Within ωB97M-V//r2SCAN+rVV10, the reaction O-[C3H9Si]* + Hf(OiPr)4 → O-Hf(OiPr)3* + [C3H9Si]OiPr (Hf(OiPr)4 = tetraisopropoxohafnium) at a full inhibitor layer of (dimethylamino)trimethylsilane (bound by SiMe3(NMe2) + H* → SiC3H9* + C2H7N; 2.8 per nm²) on amorphous SiO2 with 4.1 OH per nm² (1.45 nm² cell) (remark: not checked against measurements; one patch of a glass that a learned potential made; the slab has a lower form) is found to have a reaction energy from the separated reactants to the adsorbed products of -0.89 eV.
The reaction Si-O + CH3OH → Si-OCH3 + H-O of one molecule with one Si-O bond in organosilicate glass (SiCOH) with two methyl groups to three Si (modelled as Si27C18O45H54) (mean over 3 typical bonds) was studied in r2SCAN on r2SCAN+rVV10 geometries (remark: the same calculation in r2SCAN+rVV10 missed its lab check on reaction energies; the glass is a bond-switching model), where its Δ<sub>r</sub>E relative to the infinitely separated molecule and glass, negative if exoergic equals 0.42 eV.
the reaction MoOBr3* → MoOBr2* + Br* on Si-terminated Mo3Si(110) was studied in RPBE//rev-vdW-DF2 (remark: this method puts whole depositions too far uphill), where its ΔE of reaction with adsorbates at infinite separation equals -0.40 eV.
Within optB88-vdW//rev-vdW-DF2, the splitting of adsorbed Ta(NH)F<sub>2</sub> into adsorbed Ta(NH)F and one fluorine adatom on the nitrogen-terminated (10-11) plane of epsilon-phase TaN (remark: this method puts whole depositions too far uphill) is found to have a ΔE of reaction with adsorbates at infinite separation of -0.20 eV.